compound; symmetry; method; result
Ag5Zn3; P2/m, monoclinic; r2SCAN; bulk modulus B0 104 GPa
Mg6Zn4CdSi; Cmmm, orthorhombic; HSE06; mean atomic volume 18.7 Å3/atom